Computed values

| compound | space group | system | functional | result |
|---|---|---|---|---|
| CdAuSb | P4/nmm | at 1 GPa | CHGNet 0.3.0 (machine-learned potential) | volume per atom 25.8 Å^3/atom |
| NaAgH2O2 | P21212 | +2% strain applied along the [100] axis | PBEsol | longest Na–neighbour distance in the first coordination sphere 2.327 angstrom; mean transverse normal strain -0.647 % |
| SrMg2Bi2 | P-3m1 | -1.2% uniaxial strain along [11-20] | PBEsol | mean transverse normal strain 0.321 % |
| ordered Sc0.5In0.5N | P4/mmm | - | PBEsol | frequency of the lowest Γ-point optical mode (negative values denote imaginary frequencies) 150.2 1/cm |